crystal & symmetry & theory & single-crystal elastic constant C11 [GPa] & single-crystal elastic constant C12 [GPa] & single-crystal elastic constant C13 [GPa] & single-crystal elastic constant C33 [GPa] & single-crystal elastic constant C44 [GPa] & single-crystal elastic constant C14 [GPa] \\
\hline
MgRh3Al2 & #164 & r²SCAN & 331 & 113 & 112 & 329 & 108 & -0.2 \\